Computed values

Crystal; Space group; System; Method; Result
orthorhombic barium monosilicide; Cmcm; (100) face, t_film = 5.0 Å; PBE+D3; density of states within about 0.2 eV of the Fermi level 1.163 states/eV per atom
monoclinic Nb1 Te4 W1; Cm; 2D form, 1-layer; PBE+D3(BJ); density of states within about 0.2 eV of the Fermi level 0.662 states/eV per atom
orthorhombic Ge1 Mo1 Si1; Pmn2_1; (100) face, t_film = 5.0 Å; DFT (LDA); density of states within about 0.2 eV of the Fermi level 0.609 states/eV per atom
L12 MnNi3; Pm-3m; (111) surface, 4.1 Å film; DFT (LDA); "density of states within about 0.2 eV of the Fermi level 1.199 states/eV per atom; spin polarisation near the Fermi level -64.62 %; largest spin moment on one atom 3.940 μB"
orthorhombic Al2 Cu1 Ru1; Cmme; (110) face, t_film = 4.3 Å; DFT-PBE; density of states within about 0.2 eV of the Fermi level 0.509 states/eV per atom
TiReSi; P-62m; (10-10) surface, 13.8 Å film; DFT-r2SCAN; density of states within about 0.2 eV of the Fermi level 0.542 states/eV per atom
In3 Sc1; -; (111) slab, approximately 13 Å thick, with Ga on the outermost In sites; DFT-PBE; density of states within about 0.2 eV of the Fermi level 0.479 states/eV per atom
orthorhombic Al1 Bi1 Ni2; Pmn2_1; -; DFT (LDA); density of states within about 0.2 eV of the Fermi level 0.532 states/eV per atom
θ-tantalum(III) nitride; P-6m2; (11-20) face, t_film = 4.4 Å; DFT-PBE; density of states within about 0.2 eV of the Fermi level 1.005 states/eV per atom
tetragonal Ge1 Si1 W1; I4mm; (110) face, t_film = 6.9 Å; DFT-PBE; density of states within about 0.2 eV of the Fermi level 0.667 states/eV per atom
rhombohedral Co9 Mo1 Ta2; R-3m; (0001) face, t_film = 12.3 Å; DFT-r2SCAN; density of states within about 0.2 eV of the Fermi level 1.061 states/eV per atom
monoclinic Co1 Ni1 O4; P2/m; 2D form, 1-layer; PBE+D3(BJ); "density of states within about 0.2 eV of the Fermi level 0.428 states/eV per atom; spin polarisation near the Fermi level -96.54 %; largest spin moment on one atom 0.733 μB"